B6 N6 Zn1 in Cm was studied in DFT-r2SCAN, where its density equals 1.81 g/cm³, its energy above competing phases equals 93 meV/atom and its cohesive energy equals 6.36 eV/atom. phenakite-type BeP$_{2}$N$_{4}$ was studied in r2SCAN+rVV10, where its density equals 3.27 g/cm³, its energy above competing phases equals -122 meV/atom and its cohesive energy equals 5.22 eV/atom. Mn$_{9}$Cu$_{2}$Al$_{5}$ in P4mm was studied in DFT-r2SCAN, where its density equals 5.89 g/cm³, its cohesive energy equals 3.63 eV/atom and its states at Fermi level equals 0.467 per eV per atom. Within DFT-r2SCAN, Pd$_{4}$Cd$_{3}$Al in P4/mmm is found to have a density of 10.06 g/cm³, an energy above competing phases of 49 meV/atom, a cohesive energy of 3.44 eV/atom and a states at Fermi level of 0.39 per eV per atom. Within r2SCAN+rVV10, Mg$_{3}$WN$_{4}$ in Pmn2$_{1}$ is found to have a density of 5.09 g/cm³, an energy above competing phases of -130 meV/atom and a cohesive energy of 5.23 eV/atom. In experiments on Be3N2 (cubic, Ia-3), the density is 2.71 g/cm³. Be$_{3}$N$_{2}$ in Pn$\bar{3}$m was studied in DFT-r2SCAN, where its density equals 2.75 g/cm³ and its cohesive energy equals 5.11 eV/atom. AcRu$_{2}$Si$_{2}$ in I4/mmm was studied in DFT-r2SCAN, where its density equals 8.49 g/cm³, its cohesive energy equals 5.98 eV/atom and its states at Fermi level equals 0.31 per eV per atom. Experimentally, CuAlO2 (rhombohedral, R-3m) has a density of 5.104 g/cm³ (X-ray). 2H delafossite CuAlO$_{2}$ was studied in DFT-r2SCAN, where its density equals 5.14 g/cm³, its energy above competing phases equals -27 meV/atom and its cohesive energy equals 5.58 eV/atom. Within DFT-r2SCAN, Cd2P5 in F-43m is found to have a density of 4.07 g/cm³, an energy above competing phases of 46 meV/atom and a cohesive energy of 2.86 eV/atom. Within DFT-r2SCAN, Cu2 In1 Tb1 in Fm3̄m is found to have a density of 9.29 g/cm³, an energy above competing phases of 29 meV/atom and a states at Fermi level of 0.32 per eV per atom. Within DFT-r2SCAN, Fe3Al8 in C2/c is found to have a density of 4.27 g/cm³, an energy above competing phases of 10 meV/atom, a cohesive energy of 4.11 eV/atom and a states at Fermi level of 0.25 per eV per atom. Within DFT-r2SCAN, Fe5Al3B2 in P4/mbm is found to have a density of 5.90 g/cm³, an energy above competing phases of 114 meV/atom, a cohesive energy of 4.81 eV/atom and a states at Fermi level of 0.43 per eV per atom. Within DFT (LDA), LiCu$_{2}$P in P$\bar{3}$m1 is found to have a density of 5.60 g/cm³, an energy above competing phases of 43 meV/atom and a states at Fermi level of 0.11 per eV per atom. K4Na2LiAl3Ge2O12 in P1 was studied in DFT-r2SCAN, where its density equals 3.10 g/cm³ and its cohesive energy equals 4.85 eV/atom. LiMg$_{14}$Ni$_{4}$TcO$_{20}$ in P$\bar{1}$ was studied in r2SCAN+U, where its density equals 4.49 g/cm³ and its energy above competing phases equals 31 meV/atom. Tc$_{3}$RuO in P$\bar{3}$m1 was studied in DFT-r2SCAN, where its density equals 10.29 g/cm³, its energy above competing phases equals 37 meV/atom, its cohesive energy equals 6.09 eV/atom and its states at Fermi level equals 0.59 per eV per atom. LaIrO$_{3}$ in Pnma was studied in DFT-r2SCAN, where its density equals 9.89 g/cm³, its energy above competing phases equals 75 meV/atom and its cohesive energy equals 6.15 eV/atom. La$_{2}$Ta$_{2}$O$_{7}$Cl$_{2}$ in P4$_{2}$/m was studied in DFT-r2SCAN, where its density equals 6.47 g/cm³, its energy above competing phases equals 66 meV/atom and its cohesive energy equals 6.81 eV/atom. Within DFT-r2SCAN, PbHg2Sc3Hf3N5 in P3m1 (no spin) is found to have a density of 10.53 g/cm³, a cohesive energy of 5.72 eV/atom and a states at Fermi level of 0.275 per eV per atom. (CO$_{2}$)(TeF$_{6}$) in Cmmm was studied in r2SCAN+rVV10, where its density equals 3.41 g/cm³, its energy above competing phases equals 9 meV/atom and its cohesive energy equals 4.08 eV/atom. Ga$_{4}$SbAsP$_{2}$ in Pmn2$_{1}$ was studied in r2SCAN+rVV10, where its density equals 4.95 g/cm³, its energy above competing phases equals 43 meV/atom and its cohesive energy equals 3.51 eV/atom. In experiments on LiF (Fm-3m), the density is 2.64 g/cm³ (single crystal, 295.4 K) and the cohesive energy is 204 kcal/mol, or 4.42 eV per atom (six-coordinate structure). Within DFT-r2SCAN, wurtzite LiF is found to have a density of 2.19 g/cm³ and a cohesive energy of 4.37 eV/atom. Mo8AlSi15 in P4mm was studied in DFT-r2SCAN, where its density equals 6.26 g/cm³, its energy above competing phases equals 2 meV/atom, its cohesive energy equals 5.41 eV/atom and its states at Fermi level equals 0.19 per eV per atom. Within DFT-r2SCAN, TlPr$_{7}$V$_{4}$O$_{16}$(AsO$_{4}$)$_{4}$ in I$\bar{4}$2m is found to have a density of 5.26 g/cm³ and an energy above competing phases of 20 meV/atom. Within DFT-r2SCAN, Ba$_{2}$PdGe$_{3}$ in P6/mmm is found to have a density of 6.10 g/cm³, an energy above competing phases of -14 meV/atom, a cohesive energy of 4.04 eV/atom and a states at Fermi level of 0.52 per eV per atom. Within r2SCAN+rVV10, LiInAlSbN$_{4}$ in Pc is found to have a density of 5.28 g/cm³ and a cohesive energy of 4.26 eV/atom. AuTaO$_{4}$ in P2/c was studied in DFT-r2SCAN, where its density equals 9.74 g/cm³, its energy above competing phases equals 96 meV/atom and its cohesive energy equals 5.56 eV/atom. Within DFT-r2SCAN, Na$_{3}$Pd$_{12}$Ag in Im$\bar{3}$m is found to have a density of 9.68 g/cm³, an energy above competing phases of 95 meV/atom, a cohesive energy of 3.47 eV/atom and a states at Fermi level of 1.02 per eV per atom. Within DFT-r2SCAN, CsPr$_{3}$Ru$_{4}$Ir$_{4}$Sn$_{2}$Si$_{6}$ in P$\bar{4}$m2 is found to have a density of 8.74 g/cm³, an energy above competing phases of 58 meV/atom and a states at Fermi level of 0.35 per eV per atom. Within r2SCAN+rVV10, SrCdGe in Pnma is found to have a density of 5.99 g/cm³, an energy above competing phases of -45 meV/atom, a cohesive energy of 3.02 eV/atom and a states at Fermi level of 0.10 per eV per atom. TiSi$_{2}$N$_{4}$ in P$\bar{3}$m1 was studied in r2SCAN+rVV10, where its density equals 3.73 g/cm³, its energy above competing phases equals 99 meV/atom and its cohesive energy equals 6.21 eV/atom. As measured, Hf3N4 (cubic (c-Hf3N4), I-43d) has a density of 13.06 g/cm³. spinel Hf$_{3}$N$_{4}$ was studied in DFT-r2SCAN, where its density equals 10.63 g/cm³, its energy above competing phases equals 17 meV/atom and its cohesive energy equals 7.32 eV/atom.